Q: What does PBEsol on HSE06 geometries give for the point defect Be_Zr in m-ZrO2 (charge -1, spin 1/2, about C1 symmetry, nucleus: O with 3 Zr at 2.10 to 2.20 Å and 1 O at 2.19 Å, 2.19 Å from the atom with the most spin) (remark: this charge is never the stable one)?
A: The isotropic hyperfine interaction with the oxygen-17 nucleus is -38.2 MHz, the anisotropic ¹⁷O hyperfine coupling constant b (A∥ = a + 2b) is -50.5 MHz, the ¹⁷O quadrupole coupling constant is -5.34 MHz and the net spin within the atom's Voronoi cell is 0.329 electrons.

Q: What does DD-PBE0 on HSE06 geometries give for La_Al-O_i in corundum (Al2O3) (charge -1, spin 1/2, about C1 symmetry, nucleus: O with 2 Al at 1.85 Å, 1 O at 1.87 Å and 1 La at 2.44 Å, part of the defect and with the most spin) (remark: this charge is never the stable one)?
A: The isotropic hyperfine interaction with the oxygen-17 nucleus is -72.3 MHz, the anisotropic ¹⁷O hyperfine coupling constant b (A∥ = a + 2b) is -90.5 MHz, the ¹⁷O quadrupole coupling constant is -6.63 MHz and the net spin within the atom's Voronoi cell is 0.509 electrons.

Q: What does r2SCAN on HSE06 geometries give for the point defect Se_O in baddeleyite-type HfO2 (charge +3, spin 1/2, on the O site with 3 Hf at a mean 2.08 Å, about C1 symmetry, nucleus: O with 1 Se at 1.93 Å and 3 Hf at 2.17 to 2.30 Å, 1.93 Å from the atom with the most spin) (remark: this charge is never the stable one; in a test radical the isotropic part was over 25% off the all-electron value)?
A: The isotropic hyperfine interaction with the oxygen-17 nucleus is -37.2 MHz and the anisotropic ¹⁷O hyperfine coupling constant b (A∥ = a + 2b) is -24.7 MHz.